Calculated properties

Formula	System	Theory	Remark	Result
SiH2OCH3 adsorbed on Si-terminated ZrSi2(021) (axes c < a < b)	-	rev-vdW-DF2	-	net adsorbate charge (Bader partitioning of the electron density) -0.26 e; ΔΦ (after minus before adsorption) at one adsorbate per 0.92 nm² -0.76 eV; highest harmonic vibrational frequency of the adsorbate 3012 cm⁻¹
CH₂OH adsorbate on Ru(0001)	-	rev-vdW-DF2	-	net adsorbate charge (Bader partitioning of the electron density) -0.26 e; ΔΦ (after minus before adsorption) at one adsorbate per 1.02 nm² -0.52 eV; highest harmonic vibrational frequency of the adsorbate 3515 cm⁻¹
Pt(MeCp)Me3 adsorbed on hydroxylated hexagonal La2O3(0001), with 10.0 OH per nm²	coverage 0.83 per nm², intact	r²SCAN+rVV10	one of several forms of this termination; the surface is metastable, as it has a lower form	Bader net charge on the adsorbed molecule or its fragments -0.02 e; adsorption-induced vacuum level shift -0.10 eV
InMe3 adsorbed on bare AlN(10-10)	coverage 1.08 per nm², intact	r²SCAN+rVV10	partly dissociated, with a bond stretched by over 18%; at best metastable, as a reacted form is lower in r2SCAN+rVV10	Bader net charge on the adsorbed molecule or its fragments -0.32 e; adsorption-induced vacuum level shift -0.42 eV
MoH₂/MoSi₂(101̄1) (hexagonal phase, Si termination)	-	rev-vdW-DF2	the surface itself rearranges; an adsorbed atom has sunk below the surface	net adsorbate charge (Bader partitioning of the electron density) -0.42 e; ΔΦ (after minus before adsorption) at one adsorbate per 1.07 nm² -0.15 eV; highest harmonic vibrational frequency of the adsorbate 1552 cm⁻¹
RuCp2 adsorbed on amorphous SiO2 with 4.1 F per nm²	coverage 0.69 per nm², intact	r²SCAN+rVV10	one small patch, and a learned potential made the glass; the surface is metastable, as it has a lower form	Bader net charge on the adsorbed molecule or its fragments 0.03 e; adsorption-induced vacuum level shift -0.13 eV
CHCHCHC on CsCl-type RuSi(110) terminated by both Ru and Si	-	rev-vdW-DF2	-	net adsorbate charge (Bader partitioning of the electron density) -1.88 e; ΔΦ (after minus before adsorption) at one adsorbate per 0.97 nm² -0.52 eV; highest harmonic vibrational frequency of the adsorbate 3029 cm⁻¹
H₂ on the fluorinated rutile TiO₂(110) surface carrying 5.2 terminal and 5.2 bridging F atoms per nm²	intact molecule, surface coverage 0.87 nm^-2	r²SCAN+rVV10	the surface is metastable, as it has a lower form	Bader net charge on the adsorbed molecule or its fragments 0.01 e; adsorption-induced vacuum level shift -0.01 eV
N₂ on clean NiSi(010) (Pnma setting, b the shortest axis)	intact molecule, surface coverage 0.89 nm^-2	r²SCAN+rVV10	the thin slab distorts; the surface is metastable, as it has a lower form	Bader net charge on the adsorbed molecule or its fragments -0.17 e; Δφ upon adsorption -0.07 eV
CH₃O adsorbate on an ε-TaN(101̄1) slab with N termination	-	rev-vdW-DF2	-	net adsorbate charge (Bader partitioning of the electron density) -0.64 e; ΔΦ (after minus before adsorption) at one adsorbate per 1.12 nm² -0.39 eV; highest harmonic vibrational frequency of the adsorbate 3024 cm⁻¹
MgCp2 adsorbed on hydroxylated α-Al2O3(0001), with 15.3 bridging OH per nm²	intact molecule, surface coverage 0.73 nm^-2	r²SCAN+rVV10	partly dissociated, with a bond stretched by over 18%	Bader net charge on the adsorbed molecule or its fragments 0.13 e; adsorption-induced vacuum level shift 1.40 eV
Ti(CH3C(CH2)CH3)(CH3)Cl2 adsorbed on Al-terminated γ-TiAl(110)	-	rev-vdW-DF2	some starts fell apart, so it may be short-lived	net adsorbate charge (Bader partitioning of the electron density) -2.37 e; ΔΦ (after minus before adsorption) at one adsorbate per 1.37 nm² 0.04 eV; highest harmonic vibrational frequency of the adsorbate 3011 cm⁻¹
CHF₂ adsorbate on Rh(111)	-	rev-vdW-DF2	-	net adsorbate charge (Bader partitioning of the electron density) -0.23 e; ΔΦ (after minus before adsorption) at one adsorbate per 1.01 nm² 0.11 eV; highest harmonic vibrational frequency of the adsorbate 2931 cm⁻¹
AlCpI adsorbed on Al-terminated θ-CuAl2(001)	-	rev-vdW-DF2	-	net adsorbate charge (Bader partitioning of the electron density) -0.59 e; ΔΦ (after minus before adsorption) at one adsorbate per 1.46 nm² -0.15 eV; highest harmonic vibrational frequency of the adsorbate 3155 cm⁻¹
CH₄(ads) on clean Ir(111)	intact molecule, surface coverage 0.98 nm^-2	r²SCAN+rVV10	-	Bader net charge on the adsorbed molecule or its fragments -0.01 e; Δφ upon adsorption -0.13 eV
acetylacetone (enol) adsorbed on bare β-Ga2O3(010)	intact molecule, surface coverage 0.73 nm^-2	r²SCAN+rVV10	the surface is metastable, as it has a lower form; at best metastable, as a reacted form is lower in r2SCAN+rVV10; a bond of the surface opens	Bader net charge on the adsorbed molecule or its fragments 0.11 e; adsorption-induced vacuum level shift -0.44 eV
hexafluorobutadiene adsorbed on amorphous HfO2 with 6.7 OH per nm²	intact molecule, surface coverage 0.84 nm^-2	r²SCAN+rVV10	one small patch, and a learned potential made the glass	Bader net charge on the adsorbed molecule or its fragments -0.06 e; adsorption-induced vacuum level shift -0.11 eV
acetic acid adsorbed on clean Ta(110)	intact molecule, surface coverage 0.81 nm^-2	r²SCAN+rVV10	at best metastable, as a reacted form is lower in r2SCAN+rVV10	Bader net charge on the adsorbed molecule or its fragments -1.24 e; Δφ upon adsorption -0.89 eV
HfI4 adsorbed on bare Cu(111)	coverage 1.14 per nm², intact	r²SCAN+rVV10	-	Bader net charge on the adsorbed molecule or its fragments -0.05 e; Δφ upon adsorption -0.54 eV
MeNH2 adsorbed on hydroxylated monoclinic ZrO2(-111), with 4.5 bridging OH per nm²	intact molecule, surface coverage 0.75 nm^-2	r²SCAN+rVV10	a bond of the surface opens	Bader net charge on the adsorbed molecule or its fragments 0.08 e; adsorption-induced vacuum level shift -0.28 eV
SiBr₄ on the bare TiN(100) surface	intact molecule, surface coverage 0.86 nm^-2	r²SCAN+rVV10	partly dissociated, with a bond stretched by over 18%; at best metastable, as a reacted form is lower in r2SCAN+rVV10	Bader net charge on the adsorbed molecule or its fragments -0.98 e; Δφ upon adsorption 1.88 eV
HfCp(NMe2)3 adsorbed on Si0.5Ge0.5(100)-(2×1), with one H on each dimer atom	intact molecule, surface coverage 0.82 nm^-2	r²SCAN+rVV10	one random arrangement of the alloy	Bader net charge on the adsorbed molecule or its fragments 0.01 e; adsorption-induced vacuum level shift -0.26 eV
CH₂CCH adsorbate on Mo(111)	-	rev-vdW-DF2	-	net adsorbate charge (Bader partitioning of the electron density) -1.55 e; ΔΦ (after minus before adsorption) at one adsorbate per 1.2 nm² -0.08 eV; highest harmonic vibrational frequency of the adsorbate 3019 cm⁻¹
W(CH3) adsorbed on Si-terminated tetragonal WSi2(112)	-	rev-vdW-DF2	-	net adsorbate charge (Bader partitioning of the electron density) 0.09 e; ΔΦ (after minus before adsorption) at one adsorbate per 1.24 nm² -0.13 eV; highest harmonic vibrational frequency of the adsorbate 3003 cm⁻¹